Crystal & Space group & Method & Remark & Formation enthalpy [eV/atom] \\
\hline
HfSiC2 & No. 8 & r2SCAN meta-GGA & doubtful: it includes the strain energy of another functional's geometry & -0.21 \\
BiLiNF & No. 156 & DFT-LDA & doubtful: it includes the strain energy of another functional's geometry & -1.12 \\
TiWSe2Te2 & No. 156 & DFT-LDA & doubtful: it includes the strain energy of another functional's geometry & -0.54 \\
Ga2In2NSb3 & No. 160 & DFT (PBEsol) & - & 0.09 \\